Simulation summary

- bare Mo(110), reaction Mo(NtBu)2(NMe2)2 → Mo(NtBu)2(NMe2)* + NMe2* (Mo(NtBu)2(NMe2)2 = bis(tert-butylimido)bis(dimethylamido)molybdenum), 1.54 nm² cell, gas at 10 Pa: transition-state theory on optB88-vdW//r2SCAN+rVV10 (remark: r2SCAN+rVV10 missed its lab check on sticking probabilities; with estimated vibrations) log10 of the rate constant from the adsorbed state in s⁻¹ at 250 °C 7.2
- a-Si3N4 surface bearing 4.3 NH2 groups and 4.3 NH groups per nm², reaction N-H* + Ru(EtCp)(dmpd) → N-Ru(dmpd)* + EtCpH (Ru(EtCp)(dmpd) = (2,4-dimethylpentadienyl)(ethylcyclopentadienyl)ruthenium) at a full inhibitor layer of acetylacetone (enol) (bound by Hacac + NH2* → C5H7O2* + NH3; 3.4 per nm²), 1.16 nm² supercell, gas pressure 10 Pa: transition-state theory on rev-vdW-DF2//r2SCAN+rVV10 (remark: not checked against measurements; from a constrained structure, not a true saddle; its edge-sharing tetrahedra may be unusually reactive; one patch of a glass that a learned potential made; the slab has a lower form; with estimated vibrations) log10 of the rate constant from the adsorbed state in s⁻¹ at 250 °C -77.2
- amorphous SiO2 with 4.1 OH per nm², reaction MoOF4 → MoOF3* + F* at a full inhibitor layer of acetic acid (bound by AcOH + OH* → C2H3O2* + H2O; 3.4 per nm²), 1.45 nm² cell, gas at 10 Pa: transition-state theory on optB88-vdW//r2SCAN+rVV10 (remark: not checked against measurements; one patch of a glass that a learned potential made; the slab has a lower form; with estimated vibrations) log10 of the rate constant from the adsorbed state in s⁻¹ at 400 °C 0.7
- wurtzite-structure (B4) CoO(0001) with 5.7 bridging OH per nm², standing in for the native oxide of cobalt, reaction O-H* + Hf(NMe2)4 → O-Hf(NMe2)3* + HNMe2 (Hf(NMe2)4 = tetrakis(dimethylamido)hafnium) at a full inhibitor layer of aniline (bound by aniline + OH* → C6H6N* + H2O; 3.6 per nm²), less one molecule per cell,, 1.40 nm² supercell, gas pressure 10 Pa: transition-state theory on HSE06-D3(BJ)//r2SCAN+rVV10 (remark: not checked against measurements; the reference layer relaxed to a lower form; with estimated vibrations) log10 of the rate constant from the adsorbed state in s⁻¹ at 250 °C -2.1
- amorphous Al2O3 with 7.2 OH per nm², reaction O-H* + MoO2Cl2 → O-MoO2Cl* + HCl at a full inhibitor layer of isopropanol (bound by iPrOH + OH* → C3H7O* + H2O; 3.6 per nm²), less one molecule per cell,, 1.11 nm² cell, gas at 10 Pa: transition-state theory on rev-vdW-DF2//r2SCAN+rVV10 (remark: not checked against measurements; one patch of a glass that a learned potential made; the slab has a lower form; with estimated vibrations) log10 of the rate constant from the adsorbed state in s⁻¹ at 400 °C 5.4
- bare Ru(0001), reaction [C6H17N2Si]* + HfI4 → I* + [C6H17N2Si]HfI3* at a full inhibitor layer of bis(dimethylamino)dimethylsilane (bound by SiMe2(NMe2)2 → SiC6H17N2* + ½ H2; 1.9 per nm²), 1.57 nm² cell, gas at 10 Pa: transition-state theory on optB88-vdW//r2SCAN+rVV10 (remark: not checked against measurements; a higher saddle may lie on the way; an unconfirmed saddle; with estimated vibrations) log10 of the rate constant from the adsorbed state in s⁻¹ at 250 °C 7.0
- amorphous TiO2 with 4.1 OH per nm², reaction O-H* + HfCl4 → O-HfCl3* + HCl at a full inhibitor layer of butylphosphonic acid (bound by BuPO3H2 + OH* → PC4H10O3* + H2O; 3.4 per nm²), less one molecule per cell,, 1.46 nm² cell, gas at 10 Pa: transition-state theory on ωB97M-V//r2SCAN+rVV10 (remark: not checked against measurements; from a constrained structure, not a true saddle; one patch of a glass that a learned potential made; the products lie above the transition state; the reference layer relaxed to a lower form; with estimated vibrations) log10 of the rate constant from the adsorbed state in s⁻¹ at 250 °C -7.2
- a-HfO2 slab with 6.7 surface OH per nm², reaction [CH3O3S]* + HfCp(NMe2)3 → NMe2* + [CH3O3S]Hf(C5H5)(NMe2)2* (HfCp(NMe2)3 = (cyclopentadienyl)tris(dimethylamido)hafnium) at a full inhibitor layer of methanesulfonic acid (bound by MeSO3H + OH* → CH3SO3* + H2O; 4.2 per nm²), less one molecule per cell,, 1.19 nm² supercell, gas pressure 10 Pa: transition-state theory on optB88-vdW//r2SCAN+rVV10 (remark: not checked against measurements; from a constrained structure, not a true saddle; one patch of a glass that a learned potential made; the reference layer relaxed to a lower form; with estimated vibrations) log10 of the rate constant from the adsorbed state in s⁻¹ at 250 °C -9.2
- Cu (111), bare, reaction Hf(NMe2)4 → C8H23HfN4* + H* (by C-H scission; Hf(NMe2)4 = tetrakis(dimethylamido)hafnium) at a full inhibitor layer of 1-hexyne (bound by BuCCH → C6H9* + ½ H2; 6.1 per nm²), 1.48 nm² supercell, gas pressure 10 Pa: transition-state theory on optB88-vdW//r2SCAN+rVV10 (remark: not checked against measurements; a surface atom is drawn up, over an unknown barrier; from a constrained structure, not a true saddle; with estimated vibrations) log10 of the rate constant from the adsorbed state in s⁻¹ at 250 °C -34.9
- AlN(0001) with 3/4 ML NH2 and 1/4 ML NH3 on the top-layer Al atoms, reaction N-H* + HfCp2Me2 → N-Hf(C5H5)Me2* + CpH (HfCp2Me2 = bis(cyclopentadienyl)dimethylhafnium), 1.00 nm² supercell, gas pressure 10 Pa: transition-state theory on optB88-vdW//r2SCAN+rVV10 (remark: r2SCAN+rVV10 missed its lab check on sticking probabilities; crowded by its periodic images; the polar slab has an unscreened field) log10 of the rate constant from the adsorbed state in s⁻¹ at 250 °C -11.4
- Si(100) (2×1) reconstructed surface with every dimer atom capped by one H, reaction [C4H10O3P]* + Ru(tmm)(CO)3 → [C4H10O3P]Ru(tmm)(CO)2* + CO (Ru(tmm)(CO)3 = tricarbonyl(trimethylenemethane)ruthenium) at a full inhibitor layer of butylphosphonic acid (bound by BuPO3H2 + H* → PC4H10O3* + H2; 5.1 per nm²), 1.18 nm² supercell, gas pressure 10 Pa: transition-state theory on HSE06-D3(BJ)//r2SCAN+rVV10 (remark: not checked against measurements; from a constrained structure, not a true saddle; with estimated vibrations) log10 of the rate constant from the adsorbed state in s⁻¹ at 250 °C -46.4
- W (110), bare, reaction BuSH → C4H9* + S* + H* (in which further bonds part too; BuSH = butanethiol), 1.13 nm² supercell, gas pressure 10 Pa: transition-state theory on optB88-vdW//r2SCAN+rVV10 (remark: r2SCAN+rVV10 missed its lab check on sticking probabilities; a lower path may exist; with estimated vibrations) log10 of the rate constant from the adsorbed state in s⁻¹ at 250 °C 4.4
- amorphous Ta2O5 with 4.7 OH per nm², reaction O-[C5H13O2Si]* + Ru(EtCp)2 → O-Ru(EtCp)* + [C5H13O2Si]EtCp (Ru(EtCp)2 = bis(ethylcyclopentadienyl)ruthenium) at a full inhibitor layer of trimethoxy(propyl)silane (bound by Si(nPr)(OMe)3 + H* → SiC5H13O2* + CH4O; 1.6 per nm²), 1.27 nm² cell, gas at 10 Pa: transition-state theory on optB88-vdW//r2SCAN+rVV10 (remark: not checked against measurements; a higher saddle may lie on the way; from a constrained structure, not a true saddle; one patch of a glass that a learned potential made; the products lie above the transition state; the slab has a lower form; with estimated vibrations) log10 of the rate constant from the adsorbed state in s⁻¹ at 250 °C -28.3
- monoclinic ZrO2(-111), hydroxylated (4.5 bridging OH per nm²), reaction Zr(NMe2)4 → Zr(NMe2)3* + NMe2* (with further changes of bonds; Zr(NMe2)4 = tetrakis(dimethylamido)zirconium), 1.33 nm² supercell, gas pressure 10 Pa: transition-state theory on HSE06-D3(BJ)//r2SCAN+rVV10 (remark: r2SCAN+rVV10 missed its lab check on sticking probabilities; a lower path may exist; includes a rearrangement of the surface; with estimated vibrations) log10 of the rate constant from the adsorbed state in s⁻¹ at 250 °C 1.0
- TiN (100), bare, reaction MoCl5 → MoCl4* + Cl* at a full inhibitor layer of ethanol (bound by EtOH → C2H5O* + ½ H2; 6.7 per nm²), less one molecule per cell,, 1.78 nm² supercell, gas pressure 10 Pa: transition-state theory on optB88-vdW//r2SCAN+rVV10 (remark: not checked against measurements; from a constrained structure, not a true saddle; with estimated vibrations) log10 of the rate constant from the adsorbed state in s⁻¹ at 400 °C 8.2
- clean C54-TiSi2(001), reaction Ru(tmm)(CO)3 → Ru(tmm)(CO)2* + CO* (Ru(tmm)(CO)3 = tricarbonyl(trimethylenemethane)ruthenium) at a full inhibitor layer of pyridine (bound by pyridine → C5H4N* + H*; 3.8 per nm²), less one molecule per cell,, 1.57 nm² supercell, gas pressure 10 Pa: transition-state theory on rev-vdW-DF2//r2SCAN+rVV10 (remark: not checked against measurements; from a constrained structure, not a true saddle; the slab has a lower form; the top may be a constrained point on the way into the layer; with estimated vibrations) log10 of the rate constant from the adsorbed state in s⁻¹ at 250 °C -11.1